Crystal; Space group; Case; Method; Magnetic moment [μB/atom]
CuV2O6; P-1; -2.4% equibiaxial strain in (001), other strain components zero; rMS-RPBEl; 0.11
rutile VO2; P42/mnm; +0.75% shear strain between [110] and [001]; vdW-DF; 0.33
Cs4TiVF10; C2/m; -; N12; 0.19
Ag2FeSnS4; Fmm2; -; rSCAN; 0.00